DFT results

Q: What does rev-vdW-DF2 give for C₂H₆Cl₅SeTa (space group Cmc2₁, orthorhombic) (at 2 GPa) (remark: doubtful)?
A: The me* is 3.57 m₀.

Q: What does HSE06 give for BaLi4P2 (space group R-3m)?
A: The me* is 0.43 m₀.